Q: What does r2SCAN+rVV10 give for PdY6Br10 in P-1?
A: The highest phonon frequency is 234 cm-1, the highest longitudinal phonon frequency at gamma is 234 cm-1, the mean phonon frequency is 118 cm-1, the Debye temperature of the mean phonon frequency is 226 K, the widest phonon gap is 0 cm-1 and the zero point energy is 21.9 meV/atom.

Task: estimate the r2SCAN result for olivine-type TmNaGeO4.
Answer: percent change of axes for 1 percent of volume (a) 0.29, percent change of axes for 1 percent of volume (b) 0.40 and percent change of axes for 1 percent of volume (c) 0.32

Q: What does r2SCAN with spin–orbit coupling give for InSe in I4/mmm (remark: The undoped crystal's own electrons and holes change the coefficient by 10 μV/K or more up to 10²⁰ per cm³ at 300 K, up to 10²⁰ at 600 K and up to 10²⁰ at 900 K, and the second set's often at heavier doping and lower temperature too. Those values, of which some even have their sign reversed, hang on the overlap, and on giving electrons and holes the same relaxation time. r2SCAN can close a real gap. HSE06 gives these bands a gap of 0.13 eV)?
A: The undoped conductivity over relaxation time (300 K) is 8.7 ×10¹⁸ per Ω m s, the undoped conductivity over relaxation time (600 K) is 14 ×10¹⁸ per Ω m s and the undoped conductivity over relaxation time (900 K) is 22 ×10¹⁸ per Ω m s.

Q: What does r2SCAN give for LiFeP in P4/nmm?
A: The computed band gap is 0.00 eV.

Task: estimate the HSE06 with spin–orbit coupling result for mobile electrons in SnLaBa2S5 in Cmc2_1.
Answer: Seebeck coefficient at 300 K (doping 1e+18 per cm³) 4 μV/K, Seebeck coefficient at 300 K (doping 1e+19 per cm³) 3 μV/K, Seebeck coefficient at 300 K (doping 1e+20 per cm³) 2 μV/K and Seebeck coefficient at 300 K (doping 1e+21 per cm³) 0 μV/K

Task: estimate the HSE06 with spin–orbit coupling result for hole transport in ScPSe4 in P-1.
Answer: Seebeck coefficient at 900 K (doping 1e+18 per cm³) 718 μV/K, Seebeck coefficient at 900 K (doping 1e+19 per cm³) 519 μV/K, Seebeck coefficient at 900 K (doping 1e+20 per cm³) 322 μV/K and Seebeck coefficient at 900 K (doping 1e+21 per cm³) 132 μV/K

Q: What does HSE06 with spin–orbit coupling give for hole transport in InGeTe3 in R-3?
A: The Seebeck coefficient at 300 K (doping 1e+18 per cm³) is 418 μV/K, the Seebeck coefficient at 300 K (doping 1e+19 per cm³) is 229 μV/K, the Seebeck coefficient at 300 K (doping 1e+20 per cm³) is 98 μV/K and the Seebeck coefficient at 300 K (doping 1e+21 per cm³) is 49 μV/K.

Q: What does r2SCAN+rVV10 give for CuPtS4 in C2/c (remark: may be too low, without LO-TO splitting)?
A: The highest phonon frequency is 478 cm-1.

Q: What does r2SCAN give for Nb2CaO4 in Pbcm (at 600 K)?
A: The cubic forces at classical thermal displacements percent of harmonic is 15, the four phonon percent of heat carrying phonons scattering is 6 and the tunnelling percent of conductivity is 4.

Task: estimate the r2SCAN result for CuO in P4_2/mmc.
Answer: mean on site force constant (Cu) 229 N/m and mean on site force constant (O) 206 N/m

Q: What does HSE06 with spin–orbit coupling give for HgZnSeS in R3m?
A: The undoped Seebeck coefficient (a, 900 K) is -419 μV/K and the undoped Seebeck coefficient (c, 900 K) is -527 μV/K.

Q: What does r2SCAN+rVV10 give for InScTe3 in Cmc2_1 (at 600 K)?
A: The frequency below which heat is carried (50%) is 27 cm-1 and the frequency below which heat is carried (90%) is 63 cm-1.

Task: estimate the HSE06 with spin–orbit coupling result for electrons in IrAsP in P21/c.
Answer: highest power factor over relaxation time (300 K) 5.7 ×10¹⁰ W/(m K² s), highest power factor over relaxation time (600 K) 23 ×10¹⁰ W/(m K² s) and highest power factor over relaxation time (900 K) 43 ×10¹⁰ W/(m K² s)

Q: What does r2SCAN give for Ta2SrO6 in C2/m (at 300 K)?
A: The median speed (heat carriers along the worst direction) is 1.6 km/s and the median lifetime (heat carriers along the worst direction) is 15 ps.

Q: What does r2SCAN+U and HSE06 give for V2Lu2O7 in P1?
A: The largest shear thickness coupling k2 is 3.7 %, the largest clamped film e31f is 1.48 C/m² and the largest harvesting figure is 4.8 GPa.

Task: estimate the r2SCAN and r2SCAN+rVV10 result for SrCaZnBi2 in Cmc21.
Answer: electronic permittivity 13.8, ionic permittivity 7.50, refractive index 3.72, birefringence 0.164, reflectance below the gap 0.332 and electronic polarisability 29.8 Å³ per formula unit

Task: estimate the r2SCAN+rVV10 result for CrPSe3S in C2/m (at 600 K).
Answer: median speed (heat carriers along the best direction) 1.9 km/s and median lifetime (heat carriers along the best direction) 12 ps

Task: estimate the r2SCAN+U result for Ni3Ag4Sb2O10 in C2/m (remark: without LO-TO splitting).
Answer: highest zone-center phonon frequency 676 cm⁻¹

Q: What does HSE06 with spin–orbit coupling give for hole transport in Ga2SiS in I-42d?
A: The highest power factor over relaxation time (300 K) is 34 ×10¹⁰ W/(m K² s), the highest power factor over relaxation time (600 K) is 71 ×10¹⁰ W/(m K² s) and the highest power factor over relaxation time (900 K) is 100 ×10¹⁰ W/(m K² s).

Q: What does r2SCAN give for Nb4Ba3O12 in Im-3m?
A: The formation energy is -3.11 eV per atom.

Q: What does r2SCAN give for Pd3SrO4 in Pm-3n?
A: The highest mode slope is 6.0 cm-1/GPa, the highest mode Gruneisen parameter is 1.95, the least Gruneisen parameter of modes from 50 cm-1 is 0.5 and the bulk modulus is 173 GPa.

Q: What does r2SCAN give for parawollastonite (CaSiO3) in P2_1/c?
A: The rms displacement at 298 K (Ca, a) is 0.081 Å, the rms displacement at 298 K (Ca, b) is 0.077 Å, the rms displacement at 298 K (Ca, c) is 0.083 Å, the rms displacement at 298 K (Si, a) is 0.070 Å, the rms displacement at 298 K (Si, b) is 0.064 Å and the rms displacement at 298 K (Si, c) is 0.069 Å.

Q: What does r2SCAN give for Sc2S3 in Fddd?
A: The highest phonon frequency is 400 cm-1, the highest longitudinal phonon frequency at gamma is 400 cm-1, the mean phonon frequency is 229 cm-1, the Debye temperature of the mean phonon frequency is 440 K, the widest phonon gap is 0 cm-1 and the zero point energy is 42.7 meV/atom.

Q: What does HSE06 give for CuCaF6 in P-1?
A: The electronic permittivity is 3.25, the refractive index is 1.80, the birefringence is 0.249, the reflectance below the gap is 0.082 and the electronic polarisability is 10.3 Å³ per formula unit.

Q: What does r2SCAN+rVV10 give for SrGa2Te4 in Cccm?
A: The mean phonon frequency (Sr) is 90 cm-1, the mean phonon frequency (Ga) is 161 cm-1 and the mean phonon frequency (Te) is 100 cm-1.

Task: estimate the r2SCAN result for Cu2SrGeSe4 in Ama2 (at 300 K).
Answer: median free path (heat carriers) 31 nm, median speed (heat carriers) 2.0 km/s and median lifetime (heat carriers) 14 ps

Q: What does r2SCAN+rVV10 give for ZrCl4 in P2/c?
A: The highest mode slope is 6.1 cm-1/GPa, the highest mode Gruneisen parameter is 0.19, the least Gruneisen parameter of modes from 50 cm-1 is 0.09 and the bulk modulus is 13 GPa.

In the lab, Lu2O3 (body-centred cubic, Ia-3) shows a formation enthalpy of -448.9 kcal/mol (298.15 K).
Task: estimate the r2SCAN result for Lu2O3 in R-3c.
Answer: formation energy -3.82 eV per atom

Task: estimate the r2SCAN with spin–orbit coupling result for BiMgK in P4/nmm (remark: The undoped crystal's own electrons and holes change the coefficient by 10 μV/K or more up to 10¹⁸ per cm³ at 600 K and up to 10¹⁹ at 900 K, and the second set's often at heavier doping and lower temperature too. Those values, of which some even have their sign reversed, hang on the gap, and on giving electrons and holes the same relaxation time. r2SCAN usually makes a gap too narrow. HSE06 gives these bands a gap of 0.46 eV).
Answer: undoped carriers of each sign (300 K) 3.1e+14 per cm³, undoped carriers of each sign (600 K) 9.5e+16 per cm³ and undoped carriers of each sign (900 K) 8.8e+17 per cm³

Q: What does r2SCAN+U give for rutile NiF2 in P4_2/mnm (at 300 K)?
A: The frequency below which heat is carried in 100 nm grains (50%) is 126 cm-1 and the frequency below which heat is carried in 100 nm grains (90%) is 237 cm-1.

Task: estimate the r2SCAN result for PdSe2O6 in P2_1/c (at 300 K).
Answer: cubic forces at classical thermal displacements percent of harmonic 14, four phonon percent of heat carrying phonons scattering 7 and tunnelling percent of conductivity 2

Q: What does r2SCAN give for Ni2Zn3Ge in Fd-3m?
A: The vibrational free energy (50 K) is 29 meV/atom, the vibrational free energy (100 K) is 25 meV/atom, the vibrational free energy (200 K) is 4 meV/atom, the vibrational free energy (298 K) is -27 meV/atom, the vibrational free energy (600 K) is -166 meV/atom and the vibrational free energy (1000 K) is -410 meV/atom.